First-principles data

amorphous InGaZnO4 quenched at 3 K/ps, Ga atom (with a share of the trapped electrons; neighbours O at 1.90, 1.94 and 1.97 Å; nearest metal In at 2.71 Å; 1.58 Å from the defect) at an O vacancy holding one H (charge -1; as H on metal; the missing O was bonded to 1 In and 2 Ga; nearest metals Ga at 1.6 Å, In at 1.6 Å, Ga at 2.2 Å, In at 3.1 Å and Ga at 3.6 Å) / r²SCAN ΔSCF (remark: not checked against measurements; a learned potential made the glass; metals trap two of the electrons, and in HSE06 such forms are almost never as stable as charge +1; without the cell's charged background, about 0.2 eV higher per unit of positive charge) / ΔBE(Ga 2p) relative to the Ga mean in the defect-free film: -0.45 eV
non-crystalline In–Ga–Zn oxide with [In]:[Ga]:[Zn] = 5:1:6, O atom (bonded to 1 In and 3 Zn; 4.00 Å from the defect) at interstitial H (charge -1; as a hydroxyl; nearest metals In at 2.5 Å, In at 2.6 Å, Zn at 2.6 Å, Zn at 2.7 Å and In at 2.9 Å) / HSE06 on r²SCAN geometries (remark: such values missed their lab check; a learned potential made the glass; it may ionize in a larger cell; metals trap two of the electrons, and in HSE06 such forms are almost never as stable as charge +1; includes a lasting rearrangement of the glass) / nuclear quadrupole coupling constant C_Q of ¹⁷O: -2.62 MHz
thermally driven ALD of RuAl on (100)-oriented, Al-terminated RuAl with [Ru(acac)3] pulsed first, Al(CH3)2Cl second and H2 third, doses: 10 Pa for 2 s then 100 Pa for 10 s then 100 Pa for 10 s, with 5 s purges, acac: acetylacetonate / a mean-field microkinetic model on rev-vdW-DF2 (worse than guessing on published processes) (remark: this model missed its lab check; the model has no sink for the precursor's carbon, so any that stays limits growth; saturation is unsure, as dense layers rebuild the surface; no growth of RuAl, with solid C favoured; that may be false, as this functional puts deposition too far uphill) / net GPC (Al, 100 °C): 0.00 atoms/nm² / net GPC (Ru, 100 °C): 0.00 atoms/nm²
silicon, H_i–Ga_Si pair, charge 0, Cs symmetry, local vibrational mode: the highest of 2, mainly a stretch of Si-H / RPBE at r²SCAN's lattice (remark: rough, as the stretch pulls hard on its neighbours) / harmonic wavenumber for a supercell of 64 lattice sites with single-k-point sampling: 2103 cm^-1
isolated system of one neutral titanium atom and one neutral zirconium atom, lowest electronic state found, spin-unrestricted / scalar-relativistic LDA (remark: unlike r2SCAN's) / net number of unpaired electrons at 0.3 Å: 0.00 / net number of unpaired electrons at 0.45 Å: 0.00 / net number of unpaired electrons at 1.2 Å: 2 / net number of unpaired electrons at 1.3 Å: 2 / net number of unpaired electrons at 1.4 Å: 2 / net number of unpaired electrons at 1.5 Å: 2
amorphous Si4O5N2, reaction Si-N + NH3 → Si-NH2 + H-N of one molecule with one Si-N bond, at one 1.81 Å bond picked for a low transition state, with the attacked Si bonded to 2 O and 2 N, and the leaving N to 3 Si at angles of 86° and 150° to the bond / r²SCAN+rVV10 (remark: barely checked against measurements; a learned potential made the glass; other bonds change too; probably about 0.2 eV too low, to judge by coupled cluster on molecules; includes the molecule's move from another atom, where it may react more easily) / E_TS − E(lowest state of the molecule beside the bond): 1.11 eV
single Bi atom adsorbed on unsupported monolayer h-BN with an O-substituted B vacancy (3 rim sites occupied by O) / HSE06+rVV10 on r²SCAN+rVV10 geometries (remark: not checked against measurements; assumes that the spin changes freely) / cross-layer diffusion barrier starting at the landing site: 6.11 eV
gas-phase bond fission of SbBr3 yielding SbBr2 + Br / ωB97M-V//ωB97X-D3(BJ) (remark: not checked against measurements) / bond cleavage energy at 0 K: 2.64 eV
beta-silicon nitride (P6_3/m, no. 176), V_Si–V_N pair, in its lowest form at each charge / DFT-r2SCAN (remark: not checked against measurements) / Ω_rel at q = 0: 5.7 Å³
OH⁻-mediated Ti–O bond cleavage in the Ti(OH)3-OSi(OH)3 cluster model of titanium silicate in aqueous solution, 3 further explicit waters, etchant at 1 mol/L, hydrolysis / ωB97M-V/C-PCM//B3LYP-D4 (remark: this method missed its lab check; the vibrations don't confirm a saddle; the metal has fewer neighbors than in many solids, so may react far more easily than its film; the metal may hold too few waters; ωB97M-V's barriers on metals are below measured ones; forms with a further bridge, which can be much lower, were left out) / largest free energy barrier at 25 °C measured from the reactants or any preceding minimum: 43.3 kJ/mol / log10 of the Eyring rate constant per bond (s⁻¹) at 25 °C and 1 M etchant: 5.2
single Mo adatom on a coherently strained Rh bilayer on a substrate of Ir(111) / transition-state theory on RPBE with PBEsol's prefactor (remark: not checked against measurements; the added element's arrangement is assumed) / surface-diffusion hop rate per path, lowest-barrier direction, 25 °C: 22000 s⁻¹ / surface-diffusion hop rate per path, lowest-barrier direction, 100 °C: 960000 s⁻¹ / surface-diffusion hop rate per path, lowest-barrier direction, 250 °C: 7.3e+07 s⁻¹ / surface-diffusion hop rate per path, lowest-barrier direction, 400 °C: 8e+08 s⁻¹
the reaction Co(EtCp)2(g) + AlH3(N(CH3)3)(g) → CoAl(s) + 3/4 CH2CHCCH(g) + 13/2 C2H4(g) + HCN(g) / ωB97M-V with measured sublimation enthalpies and rev-vdW-DF2's formation energy of the solid (remark: this method missed its lab check) / heat of reaction at 298 K (ΔH): 4.34 eV
TiN (Fm-3m), Mo migration by the vacancy mechanism, on Ti's site, paired with a vacancy of Ti / optB86b-vdW on r²SCAN geometries (remark: not checked against measurements; activation energies built on it missed their lab check) / activation energy for migration in three dimensions: 4.26 eV / highest transition-state energy among the impurity hops, referenced to the ground-state impurity–vacancy complex: 4.26 eV
O-site F in amorphous In-Zn mixed oxide ([In]:[Zn] = 5:1), at an O site originally bonded to Zn at 1.87 Å, Zn at 1.91 Å, In at 2.03 Å, Fermi level at the conduction band minimum, against ½F2 and ½O2 / HISS (remark: a learned potential made the glass; not checked against measurements; one site in one model; includes a lasting rearrangement of the glass) / formation energy in charge state -1: 0.76 eV
oxygen vacancy near the a-HfO2/a-SiO2 interface, 2.0 Å into the amorphous HfO2 from interface 1, total charge +1, reaction: H in the O vacancy → the vacancy + H on a nearby anion / r²SCAN + transition-state theory with a kT/h prefactor (remark: one path at one site in one model; not checked against measurements) / log10(k_f/s⁻¹) with zero-point energy correction at 125 °C: -22.9 / log10(k_f/s⁻¹) with zero-point energy correction at 400 °C: -8.0
the reaction Mo(EtCp)2* + O* → Mo(cyclo[C(CHCH3)CHCHCHCH])(EtCp)* + OH* on Mo(110) / harmonic transition-state theory on rev-vdW-DF2 (remark: this method missed its lab check on barriers; the barrier may be too low, as DFT didn't follow the whole path) / log10 of the forward rate constant in site⁻¹ s⁻¹ at 200 °C and unit coverages: -8.6 / log10 of the forward rate constant in site⁻¹ s⁻¹ at 300 °C and unit coverages: -5.0 / log10 of the forward rate constant in site⁻¹ s⁻¹ at 400 °C and unit coverages: -2.4 / log10 k_b (s⁻¹ per site, unit coverages) at 300 °C: 0.2
gas-phase reaction Ta2Cl10 → 2 TaCl5 / rev-vdW-DF2//PBE0-D3(BJ) (remark: not checked against measurements) / dissociation enthalpy ΔH_diss at 298 K: 45.0 kJ/mol
aqueous [WO2(C2H5O2)(OH)(H2O)], octahedral, singlet, ligand bound by 1 alcohol O and 1 alcohol OH, protonated at coordinated alcohol O; ligand, in any protonation state: ethylene glycol / ωB97M-V/SMD//B3LYP-D4 with 12 explicit outer waters / intrinsic atomic orbital charge summed over the explicit outer waters: 0.17 e
Sr-Ge co-doped wurtzite AlN with 8.33% Sr and 8.33% Ge on the cation sites, stress-free, one quasi-random Al40Sr4Ge4N48 cell / DFT-HSE06 / static dielectric constant perpendicular to c at fixed strain: 8.63 / static k value along c at fixed strain: 11.00
tetragonal GeSi3 (P-4m2, no. 115), Pt_Si center, an ordered alloy, on the 1c site with 4 Si neighbours at a mean 2.36 Å / DFT-r2SCAN (remark: the spin is unsure) / number of unpaired electrons per defect of charge +2: 0.0 / number of unpaired electrons per defect of charge +1: 1 / number of unpaired electrons per defect of charge 0: 0.0 / number of unpaired electrons per defect of charge -1: 1 / Pt local moment for q = +1 (PAW sphere): 0.18 Bohr magnetons / Pt local moment for q = -1 (PAW sphere): 0.19 Bohr magnetons
hydrolysis of the Ga–N bond in the GaN cluster model Ga(OH)2(H2O)-NH2 by H2O in aqueous solution, 3 further explicit waters, in pure water, hydrolysis / ωB97M-V/SMD//B3LYP-D4 (remark: this method missed its lab check; the metal has fewer neighbors than in many solids, so may react far more easily than its film; the metal may hold too few waters; ωB97M-V's barriers on metals are below measured ones) / gas-phase electronic energy term in the Gibbs free energy barrier ΔG‡ at 25 °C: -68.3 kJ/mol / solvation contribution to the Gibbs free energy of activation (implicit solvent, 25 °C): 69.3 kJ/mol / ZPE part of the Gibbs barrier (25 °C): 3.3 kJ/mol / thermal correction to ΔH‡ at 25 °C (ZPE not included): -1.0 kJ/mol / entropy correction (-TΔS) to the Gibbs activation energy at 25 °C: 45.2 kJ/mol
non-crystalline In–Ga–Zn oxide with [In]:[Ga]:[Zn] = 4:2:3, O atom (bonded to 2 Ga and 1 Zn; 2.69 Å from the defect) at interstitial H (charge -1; as H on metal; nearest metals In at 1.8 Å, Ga at 2.3 Å, Ga at 2.7 Å, Zn at 2.8 Å and Zn at 3.0 Å) / HSE06 on r²SCAN geometries (remark: such values missed their lab check; a learned potential made the glass; usually not the lowest form at this charge) / nuclear quadrupole coupling constant C_Q of ¹⁷O: 5.72 MHz
fluorinated β-Ga2O3(010) with 11.6 F/nm², reaction Ga* + 3 F* + CH3CN(g) → Ga vacancy + GaF3(CH3CN)(g) at a top Ga atom (originally bonded to 3 F and 2 O), 1.37 nm² cell / rev-vdW-DF2//r²SCAN+rVV10 (remark: not checked against measurements; the surface is metastable, as it has a lower form) / overall reaction energy per atom removed: 2.89 eV
non-crystalline In–Ga–Zn oxide with [In]:[Ga]:[Zn] = 3:1:2, O atom (bonded to 2 In and 1 Ga at 1.85 to 2.20 Å), defect-free, quenched sample 1 / LAK on r²SCAN geometries (remark: such values missed their lab check; a learned potential made the glass) / nuclear quadrupole coupling constant C_Q of ¹⁷O: 4.02 MHz
ligand redistribution MoCl5(g) + SiH2I2(g) → MoCl4I(g) + SiH2ClI(g) / transition-state theory with Eckart tunneling on ωB97M-V//ωB97X-D3(BJ) (remark: not checked against measurements) / base-10 logarithm of the limiting high-pressure rate constant k_∞ in cm³ molecule⁻¹ s⁻¹ at 100 °C: -25.1 / base-10 logarithm of the limiting high-pressure rate constant k_∞ in cm³ molecule⁻¹ s⁻¹ at 200 °C: -23.1 / base-10 logarithm of the limiting high-pressure rate constant k_∞ in cm³ molecule⁻¹ s⁻¹ at 300 °C: -21.8 / base-10 logarithm of the limiting high-pressure rate constant k_∞ in cm³ molecule⁻¹ s⁻¹ at 400 °C: -20.9
Y on W's site in amorphous W2N, mean over sites / DFT-r2SCAN (remark: not checked against measurements; a learned potential made the glass; some hops differ from the host atom's; sites were chosen for an easy hop of the host's atom) / solute–vacancy binding energy for an adjacent W vacancy (positive = attraction): 1.38 eV
the reaction RuO(CH3)F3* + H* → RuOF3* + CH4* on Ru(0001) / r²SCAN+rVV10//rev-vdW-DF2 (remark: this method puts whole depositions too far uphill) / energy change of the surface reaction, each species adsorbed on its own: 0.12 eV
alpha-quartz silica (P3_221, no. 154), F_i center, charge 0, C1 symmetry, atom: the defect's F, with 1 Si as neighbours / PBEsol at r²SCAN's lattice / highest single-atom vibrational wavenumber with all other atoms frozen: 564 cm^-1
wurtzite Al0.83Sc0.17N doped with 8.33% Gd on the cation sites, stress-free, one quasi-random Al36Sc8Gd4N48 cell / DFT-PBEsol (remark: the same calculation in r2SCAN+rVV10 missed its lab check) / ion-clamped dielectric constant perpendicular to c: 5.35 / optical dielectric constant along the c-axis: 5.59
isolated system of one neutral boron atom and one neutral arsenic atom, lowest electronic state found, head-on collision, by centre-of-mass energy / scalar-relativistic CCSD(T) (remark: not checked against measurements) / turning-point distance for a collision energy of 1 eV: 1.409 Å / turning-point distance for a collision energy of 3 eV: 1.340 Å / turning-point distance for a collision energy of 10 eV: 1.197 Å / turning-point distance for a collision energy of 30 eV: 0.997 Å / turning-point distance for a collision energy of 100 eV: 0.736 Å / turning-point distance for a collision energy of 300 eV: 0.532 Å
gaseous Rh(iPr-amd)(chd), chd: 1,3-cyclohexadiene, iPr-amd: N,N'-diisopropylacetamidinato / ωB97M-V//PBE0-D3(BJ) / ground-state multiplicity: 1
Er-doped zinc-blende GaN (25% of cations replaced), stress-free, one quasi-random Ga36Er12N48 cell / r²SCAN+rVV10 / volume per cation: 25.34 Å³